PBE run on MoSSe, sheet finished: mean in-plane stiffness (2D Young's modulus) = 113.3 N/m
PET-OMAD-S (machine-learned potential) run on Sb2S3, sheet finished: mean in-plane stiffness (2D Young's modulus) = 50.97 N/m